DFT results

Within r²SCAN, an In atom (bonded to 5 O; 3.09 Å from the defect) at interstitial H (charge -1; as a hydroxyl; nearest metals In at 2.6 Å, Ga at 2.7 Å, In at 2.7 Å, In at 3.1 Å and Zn at 3.2 Å) in amorphous In-Ga-Zn-O (In:Ga:Zn = 10:1:1) (remark: such values missed their lab check, which had only other elements; a learned potential made the glass; metals trap two of the electrons, and in HSE06 such forms are almost never as stable as charge +1; includes a lasting rearrangement of the glass) is found to have a C_Q(¹¹⁵In) of 145 MHz and an EFG tensor asymmetry of 0.57.

An In atom (bonded to 6 O at 2.08 to 2.26 Å) in amorphous In-Ga-Zn-O (In:Ga:Zn = 2:2:1) (melt-quench model no. 2, without defects) was studied in HSE06 on r2SCAN geometries (remark: such values missed their lab check, which had only other elements; a learned potential made the glass), where its C_Q(¹¹⁵In) equals -255 MHz.

Within r²SCAN, an In atom (bonded to 5 O; 3.88 Å from the defect) at an O vacancy holding two H (charge +2; as one H on metal and a hydroxyl; the missing O was bonded to 2 In, 1 Ga and 1 Zn; nearest metals Ga at 1.7 Å, In at 2.2 Å, Zn at 2.6 Å, In at 2.7 Å and Ga at 3.7 Å) in amorphous In-Ga-Zn-O (In:Ga:Zn = 1:3:2) (remark: such values missed their lab check, which had only other elements; a learned potential made the glass) is found to have a C_Q(¹¹⁵In) of -254 MHz and an EFG tensor asymmetry of 0.35.

An In atom (bonded to 5 O at 2.04 to 2.25 Å) in amorphous In-Ga-Zn-O (In:Ga:Zn = 1:3:6) (melt-quench model no. 4, without defects) was studied in r²SCAN (remark: such values missed their lab check, which had only other elements; a learned potential made the glass), where its C_Q(¹¹⁵In) equals 242 MHz and its EFG tensor asymmetry equals 0.70.

Within LAK on r2SCAN geometries, an In atom (bonded to 5 O and 1 H; to 5 O without the defect; 1.96 Å from the defect) at interstitial H (charge -1; as H on metal; nearest metals In at 1.8 Å, In at 2.0 Å, In at 2.8 Å, In at 3.0 Å and In at 3.4 Å) in amorphous In-Ga-Zn-O (In:Ga:Zn = 3:1:2) (remark: such values missed their lab check, which had only other elements; a learned potential made the glass; usually not the lowest form at this charge; includes a lasting rearrangement of the glass) is found to have a C_Q(¹¹⁵In) of 257 MHz.

Within r²SCAN, an In atom (neighbours O at 2.04, 2.05, 2.06, 2.15 and 2.62 Å; nearest metal In at 3.15 Å; 2.63 Å from the defect) at interstitial H (charge +1; as a hydroxyl; nearest metals Zn at 2.3 Å, Ga at 2.5 Å, In at 2.6 Å, Zn at 2.8 Å and In at 2.9 Å) in low-density non-crystalline InGaZnO4 (mass density 5.53 g/cm³) (remark: such values missed their lab check, which had only other elements; a learned potential made the glass; the sign means little, as η is near 1) is found to have a C_Q(¹¹⁵In) of 261 MHz and an EFG tensor asymmetry of 0.91.

An In atom (bonded to 5 O at 2.06 to 2.25 Å) in In2O3 in the amorphous phase (melt-quench model no. 3, without defects) was studied in r2SCAN with semicore states (remark: such values missed their lab check, which had only other elements; a learned potential made the glass), where its C_Q(¹¹⁵In) equals 334 MHz.

An In atom (bonded to 5 O and 1 H; to 6 O without the defect; 2.05 Å from the defect) at an O vacancy holding one H (charge +1; as H on metal; the missing O was bonded to 3 In and 1 Ga; nearest metals Ga at 1.8 Å, In at 2.3 Å, In at 2.4 Å, Ga at 3.2 Å and In at 3.3 Å) in amorphous In-Ga-O with In:Ga = 1:1 was studied in r²SCAN (remark: such values missed their lab check, which had only other elements; a learned potential made the glass), where its C_Q(¹¹⁵In) equals -167 MHz and its EFG tensor asymmetry equals 0.42.